Calculated properties

PET-OMAD-S (machine-learned potential) predicts that orthorhombic VGaS4 (No. 63) has a cell volume per atom of 20.4 Å3/atom.
DFT-r2SCAN gives tetragonal In2TeSe (No. 123) a cell volume per atom of 27.8 Å3/atom.
DFT (LDA) predicts that hexagonal Co6ZrSi2Ge4 (No. 187) has a cell volume per atom of 12.1 Å3/atom.
PET-OMat-S (machine-learned potential) predicts that trigonal PbSnCdCl6 (No. 149) has a cell volume per atom of 29.6 Å3/atom.